Simulation summary

DFT-PBEsol run on Sc4C2Bi in R-3m, point defect Ge_Bi, 1 out of 4 finished: substitutional energy = -0.04 eV